1. trigonal In₄Al₂PSb₅ (space group P3m1), -3% (0001) biaxial strain: PET-OMat-S (machine-learned potential) lowest optical phonon frequency at Γ (imaginary shown as negative) 22.06 cm-1
2. tetragonal LiHg₂BSe₄ (space group I4̄), +3% (001) biaxial strain, out-of-plane dimension fixed: PET-MAD-S 1.6 (machine-learned potential) lowest optical phonon frequency at Γ (imaginary shown as negative) 34.49 cm-1
3. rhombohedral MgSnTe₂ (space group R3̄m), pressurized to 2 GPa: GGA-PBEsol lowest optical phonon frequency at Γ (imaginary shown as negative) 54.17 cm-1
4. trigonal CsKAsF₆ (space group P3m1): HSE lowest optical phonon frequency at Γ (imaginary shown as negative) 40.37 cm-1
5. tetragonal AgAlSe₂ (space group P4̄m2): GGA-PBEsol lowest optical phonon frequency at Γ (imaginary shown as negative) 44.41 cm-1, isotropic average of the lattice thermal conductivity tensor at 300 K 1.808 W/m-K, lattice contribution to the thermal conductivity normal to the c axis at 300 K 2.050 W/m-K, Tr(κ_L)/3 at 300 K with zero isotopic mass variance 1.817 W/m-K
6. hcp Fe, -0.75% (112̄0) biaxial strain: r²SCAN lowest optical phonon frequency at Γ (imaginary shown as negative) 248.3 cm-1
7. tetragonal ordered In₀.₂₅Ga₀.₅Al₀.₂₅As (space group I4̄2m): BEEF-vdW lowest optical phonon frequency at Γ (imaginary shown as negative) 66.49 cm-1
8. tetragonal ScHfP₂ (space group P4/mmm): HSE lowest optical phonon frequency at Γ (imaginary shown as negative) 124.3 cm-1